First-principles data

freestanding (001)-oriented Hf0.5Zr0.5O2 thin film 6 cation layers thick, cut from the ferroelectric orthorhombic Pca2_1 phase, polar axis along c, alternating Hf/Zr layers, uptake of 1 HCl per 26 Å² on each face, face polarity labels taken from the as-cut slab by r2SCAN+rVV10 (remark: not checked against measurements; the film left that phase as it relaxed, and what it became depends on the search; sensitive to the arrangement of H) => E_vac(P+ face) − E_vac(P− face) 0.41 eV